DFT results

We ran ωB97M-V/SMD//B3LYP-D4 on the first transition state in the aqueous cleavage of the Si-O bond of Si(CH3)3-OSiH3 (a cluster model of a low-k organosilicate) by NH2OH (by its O) (3 further explicit waters, etchant at 1 mol/L, associative path; at this point: Si-O forms) and found that its Wiberg index of the scissile Si–O bond to the leaving group is 0.55, its net atomic charge of the silicon centre from intrinsic atomic orbitals is 1.51 e, its IAO charge on the leaving O is -0.99 e and its Wiberg index of the developing Si···O bond is 0.18.
We ran ωB97M-V/SMD//B3LYP-D4 on the transition state in the aqueous cleavage of the Si-O bond of Si(CH3)3-OSiH3 (a cluster model of a low-k organosilicate) by water (helped by F⁻) (3 further explicit waters, etchant at 1 mol/L, direct path with no adduct; at this point: Si-O forms, Si-O breaks and H transfer) and found that its Wiberg index of the scissile Si–O bond to the leaving group is 0.22, its net atomic charge of the silicon centre from intrinsic atomic orbitals is 1.52 e, its IAO charge on the leaving O is -1.02 e and its Wiberg index of the developing Si···O bond is 0.52.